HSE06 gives YSmO2F2 [R3m, #160] a net moment of 0.83 μB per atom. GGA-PBE gives B1 chromium nitride (same cell size and shape as VN) a mean distance to the nearest neighbour of 2.060 Å and a mean distance from the Cr site to its 6 nearest neighbours of 2.060 Å. HSE06@PBE gives CdMgSe2 [Aem2, #39] a calculated band gap of 2.37 eV. GGA-PBEsol gives a free-standing 2D crystal of ZrHf2S2Se4 a hole mass (harmonic mean over directions) of 0.186 m_e.